Calculated properties

The (11-20) surface of rhombohedral BiAlO3 in R3c (5.4 Å film) was studied in PBE, where its calculated electronic band gap equals 2.45 eV.
The (110) surface of thortveitite-type Cd2As2O7 in C2/m (11.1 Å film) was studied in PBE0@PBE, where its calculated electronic band gap equals 4.30 eV.
Within r2SCAN, a (11-20)-oriented ilmenite cadmium metastannate surface (8.2 Å slab) is found to have a calculated electronic band gap of 1.71 eV. Experimentally, bulk CdSnO3 (ilmenite, R-3) has a band gap of 3.07 eV.
A film with its surfaces parallel to the (0001) planes of indium(III) oxide (~10 Å thick) was studied in PBE0@PBE, where its calculated electronic band gap equals 3.40 eV.